First-principles data

## Si diffusion along the coincidence interface of Rh(111) with O-terminated α-quartz SiO2(0001), matched at 13:4 surface cells, rotated by 13.9°, SiO2 strained by -1.5% and -1.5%
PBEsol results
remark: the same calculation in r2SCAN missed its lab check; an idealized interface
energy barrier for migration along [-101] of the pair formed by Si on a Rh site and a Rh vacancy: 1.45 eV
energy barrier for migration along [1-21] of the pair formed by Si on a Rh site and a Rh vacancy: 1.45 eV

## Si diffusion along the coincidence interface of Rh(111) with Si-terminated 3C-SiC(111), 4:3 supercell match, relative rotation 30°, with the strain (0.7% and 0.7%) applied to SiC
RPBE results
remark: the same calculation in r2SCAN missed its lab check; an idealized interface
energy barrier for migration along [-101] of the pair formed by Si on a Rh site and a Rh vacancy: 0.85 eV
energy barrier for migration along [1-21] of the pair formed by Si on a Rh site and a Rh vacancy: 0.85 eV
silicon interstitial or interstitialcy migration barrier in the [-101] direction: 1.04 eV
silicon interstitial or interstitialcy migration barrier in the [1-21] direction: 1.04 eV

## grain-boundary diffusion of Si in the fcc Rh Σ5 (001) twist boundary
PBEsol results
remark: the same calculation in r2SCAN missed its lab check
energy barrier for migration along [310] of the pair formed by Si on a Rh site and a Rh vacancy: 0.74 eV
energy barrier for migration along [-130] of the pair formed by Si on a Rh site and a Rh vacancy: 0.72 eV
silicon interstitial or interstitialcy migration barrier in the [310] direction: 1.62 eV
silicon interstitial or interstitialcy migration barrier in the [-130] direction: 1.62 eV